Calculated properties

Task: estimate the vdW-DF-cx result for Hf substituting for Nb in VNb2TaC4 [P4/mmm] (1 in 8) (remark: doubtful: the cells may differ in a second way, such as a distortion that only some of them made, so their differences needn't come from the stated change).
Answer: density of states within about 0.4 eV of the Fermi level 0.437 states/eV per atom